{"compound": "monoclinic hafnium oxide", "space_group": "P21/c, No. 14", "system": "interstitial fluorine atom adjacent to a barium-for-hafnium substitution, charge 0, spin 1/2, about C1 symmetry, nucleus: Ba with 1 F at 2.40 Å and 7 O at 2.41 to 2.70 Å, part of the defect, 2.43 Å from the atom with the most spin", "method": "DFT-HSE06", "remark": "a lower, rearranged state exists; the isotropic part lacks core polarization", "principal ¹³⁷Ba hyperfine value (smallest in size) [MHz]": 40.8, "principal ¹³⁷Ba hyperfine value (middle in size) [MHz]": 41.4, "principal ¹³⁷Ba hyperfine value (largest in size) [MHz]": 200}